First-principles data

According to MS2, the (100) surface of KLiZnS2 (I-4m2) (3.9 Å film) has an ionization potential (IP) of 4.92 eV.
At the WC level, the (1 0 1) facet of BaNi2P2 (I4/mmm, no. 139) (film 11.3 angstroms in thickness) (remark: doubtful: it includes the strain energy of another functional's geometry) shows a γ_surf of 1.09 J/m².